Computed values

compound, symmetry, case, functional, remark, result
CuAl2-type Ta2Ni, I4/mcm, "As substituting for Ni, 1 in 8", LDA, -, density of states within about 0.4 eV of the Fermi energy 0.905 states/eV per atom
Sr3Pd6Bi2Sb, P-3m1, "neutral Pd vacancy, 36-atom cell", HSE12s, -, density of states within about 0.4 eV of the Fermi energy 0.270 states/eV per atom
Hf6N7Ti, R-3, -, HSE, doubtful, density of states within about 0.4 eV of the Fermi energy 0.291 states/eV per atom
MnP-type nickel monosilicide, -, -, OFR2, -, density of states within about 0.4 eV of the Fermi energy 0.275 states/eV per atom
TiNbMo2N4, P-6m2, -, HSE, -, density of states within about 0.4 eV of the Fermi energy 0.290 states/eV per atom
Ta2RuPt, I4/mmm, "Fe substituting for Ru, 1 in 8", HSE, -, density of states within about 0.4 eV of the Fermi energy 0.572 states/eV per atom
tungsten dioxide (WO2), Fm-3m, "In at the W position (In_{W}), 1 of 8 replaced", r2SCAN+SOC, -, density of states within about 0.4 eV of the Fermi energy 1.038 states/eV per atom
Cr3HfN7Ti3, R3m, -, GGA-PBEsol, -, density of states within about 0.4 eV of the Fermi energy 0.457 states/eV per atom; spin polarization near the Fermi level 14.91 %; maximum local spin moment 2.091 μ_B